DFT results

[r2SCAN+rVV10 with HSE06 band edges] F-43m GaN(110) on Pa-3 MgSe2(110), fit 2: barrier height for holes going from GaN to MgSe2 = -0.691 eV, barrier height for electrons going from MgSe2 to GaN = -0.353 eV
[r2SCAN+rVV10 with HSE06 band edges] P63/mmc Zr(0001) on R-3m NaRhO2(0001) (remark: this method failed a lab check: a barrier's change between two metals on one substrate): Schottky barrier Φn = 2.08 eV, Schottky barrier Φp = 1.17 eV
[r2SCAN+rVV10 with HSE06 band edges] LuNbO4(110) [C2/c]/Ba3As2O8(01-12) [R-3m] heterojunction: barrier height for holes going from LuNbO4 to Ba3As2O8 = 0.619 eV, barrier height for electrons going from Ba3As2O8 to LuNbO4 = -0.447 eV
[r2SCAN+rVV10] YSb(100) [Fm-3m]/Y3Al5O12(100) [Ia-3d] interface: shortest interfacial contact distance = 2.09 Å, interface dipole Δ = 0.821 eV